Computed values

| Crystal | System | Method | Shortest Cr–S separation, defect charge 0 [Å] | off-center displacement of Cr (charge state 0) [Å] | Shortest Cr–S separation, defect charge -1 [Å] | off-center displacement of Cr (charge state -1) [Å] | Shortest Cr–S separation, defect charge -3 [Å] | off-center displacement of Cr (charge state -3) [Å] |
|---|---|---|---|---|---|---|---|---|
| stibnite antimony trisulfide | Cr_Sb defect, Wyckoff 4c, CN = 5 (S), d_avg = 2.70 Å | r2SCAN+rVV10 | 2.31 | 0.32 | 2.48 | 0.32 | 2.48 | 0.33 |